DFT results

Q: What does ωB97M-V//ωB97X-D3(BJ) give for gaseous Hf(NCO)2 (name: bis(isocyanato)hafnium)?
A: The Hf 6s character of the orbital vacated on vertical ionization is 63 %, the Hf 5d character of the orbital vacated on vertical ionization is 32 % and the r_rms (ionized orbital, vertical ionization) is 1.8 angstrom.